shorted Hf₀.₅Zr₀.₅O₂-based FeCAP (Pca21 phase, (111) orientation) with Pt(111) electrodes, 6 cation planes thick, ordered alloy, fcc Pt strained to fit the film, abrupt single-domain model, polarization counted from cubic fluorite, with Y in place of all the outermost cations and 1/2 O removed for each outermost cation at its top interface, polarized away from the top interface | RPBE on r2SCAN+rVV10 geometries (remark: not checked against measurements) | E_⊥ in the film (normal to the film plane, negative if opposing P): -6.1 MV/cm
hydroxylated (1̄11) surface of monoclinic HfO₂ with 2.3 terminal and 2.3 bridging OH groups per nm², surface O atom (bonded to 2 Hf; accepting an H bond from N; 0.7 Å below the adsorbate-free surface's top heavy atom) beside reacted Ta(NtBu)(NEt2)3 (turned into C16H40N4Ta (with H from the slab, on O)), 0.57 nm⁻² coverage | r2SCAN+rVV10 (remark: other products may be lower) | distance from O to its nearest bonded Hf neighbour: 1.97 Å | d_max(O–Hf): 2.02 Å | accepted H-bond length (H···acceptor, N donor): 1.68 Å
bare InP(110) surface, C atom (in C2H6Al; bonded to 3 H and Al; C-Al 1.98 Å) of the adsorbed product of the step AlMe3 → AlMe2* + Me*, 0.68 nm⁻² coverage | PBEsol ΔSCF on r2SCAN+rVV10 geometries (remark: not checked against measurements; the product may have lower forms) | C 1s XPS chemical shift vs. gas-phase Al(CH3)3 (its C bonded to 3 H and Al): -1.00 eV
bare RuAl(110) surface, ordered monolayer of the thiol C11H22S (R-SH → RS* + ½ H2, R = undec-10-enyl), molecules packed at 5.32 per nm², 2 to a cell | optB88-vdW on rev-vdW-DF2 geometries (remark: not checked against measurements; r2SCAN+rVV10's magnetism here may be an artefact; noisy by about 0.05 eV) | work function Φ of the uncoated substrate: 4.91 eV
gaseous SnH3(iPr), name: trihydrido(isopropyl)tin | binary-encounter-Bethe (BEB) theory on G0W0 levels//ωB97X-D3(BJ) (remark: this method missed its lab check) | maximum total electron ionization cross section σ_max: 14.4 Å²
a single Al adatom at a B step (with a triangular microfacet) of Mg(0001) | transition-state theory on RPBE with r2SCAN+rVV10's prefactor (remark: the same calculation in r2SCAN+rVV10 missed its lab check on barriers; the adatom is metastable, as it's lower once it enters or rearranges the surface; the prefactor is assumed, and may be tenfold off; only a scale, as the barrier is under 3 kT) | single-path rate of adatom descent at the step via atomic exchange at 25 °C: 1.8e+12 s⁻¹ | single-path rate of adatom descent at the step via atomic exchange at 100 °C: 1.8e+12 s⁻¹ | single-path rate of adatom descent at the step via atomic exchange at 250 °C: 1.9e+12 s⁻¹ | single-path rate of adatom descent at the step via atomic exchange at 400 °C: 1.9e+12 s⁻¹
Pd₂Al₃ [#164], N at a vacancy of Pd near Pd on Al's site, replacing one 1a Al atom | PBEsol + defect scattering theory (remark: not checked against measurements; probably only metastable against splitting into two defects) | Δρ_0,avg/c in the dilute limit: 40.2 μΩ cm per at.%
amorphous SiO₂ containing 1.4 free OH per nm², reaction Si(CF3COO)2* + CF3COOH(g) → Si(CF3COO)3* + H* (on O) at a top Si atom (originally bonded to 4 O), simulation cell with a 1.45 nm² cross-section parallel to the surface | r2SCAN+rVV10 (remark: not checked against measurements; a state may be metastable; another Si also takes a fifth neighbour, which the equation doesn't show; one patch of a glass that a learned potential made; the site is in a strained three-membered ring; the surface is metastable, as it has a lower form) | reaction energy ΔE for taking up the ligand: -0.51 eV
ferroelectric o-phase (Pca21) HfO₂ (001) layer between two grounded W (110) contacts, 8 cation planes thick, bcc W strained to fit the film, abrupt single-domain model, polarization counted from cubic fluorite, with 1 O removed for each outermost cation at its top interface, polarized toward the top interface, at the interface that the polarization points toward | r2SCAN+rVV10 (remark: not checked against measurements; the film reconstructed here) | interlayer spacing between the last cation layer of the film and the first electrode layer: 2.40 Å | rumpling of the electrode's first atomic plane: 0.30 Å | net Bader charge on the half of the electrode adjacent to the interface: -5.11 e/nm²
CH₃CHOH coadsorbed with acac on Mo(110) (acac preadsorbed at 2.3 nm⁻²), 1.75 nm² cell, acac: acetylacetonate | RPBE//rev-vdW-DF2 (remark: the same calculation in rev-vdW-DF2 missed its lab check on clean surfaces; the layer has a lower arrangement that the search missed; the clean surface's cell may differ in width) | ΔΔE_ads vs. clean surface (positive = weaker binding): 0.86 eV
oxygen interstitial defect in a-In-Ga-O, In/Ga = 1/5, at a site where it rests at charge 0 as a peroxide ion, with O bonded to Ga at 1.86 Å, Ga at 2.35 Å, and O bonded to Ga at 2.04 Å, Ga at 2.19 Å, In at 2.32 Å | HISS (remark: a learned potential made the glass; not checked against measurements, and a related check on crystals missed; a single hole may be bound too weakly; one site in one model; includes a lasting rearrangement of the glass) | effective two-electron correlation energy (U_eff): -0.99 eV
interstitial Ti in amorphous HfSiO₄, +1 charge state, Fermi level at the middle of the gap, averaged over supercells using the most stable site in each | HSE06 on r2SCAN geometries (remark: not checked against measurements; a learned potential made the glass; charge or spin leaves the guest in some cells) | incorporation energy relative to an isolated Ti atom: -4.97 eV